- hexagonal MoSiC2 (P63mc): LDA density of states within about 0.4 eV of the Fermi level 0.508 states/eV per atom
- TaSiC2 (P3m1), B substituting for Si, 25% B: optB88-vdW density of states within about 0.4 eV of the Fermi level 0.390 states/eV per atom
- orthorhombic titanium monosilicide (TiSi) (Cmmm), germanium substituting for silicon, 25% Ge: LAK density of states within about 0.4 eV of the Fermi level 0.530 states/eV per atom
- tetragonal Be12Pt (I4/mmm), neutral missing beryllium atom (site 1 of 3), 52-atom cell: PW91 density of states within about 0.4 eV of the Fermi level 0.147 states/eV per atom